Calculated properties

In₂SeS, two-dimensional (2D) nanosheet
functional: r2SCAN+D3(BJ)
remark: doubtful
hole effective mass mh* harmonically averaged over directions: 8.389 m₀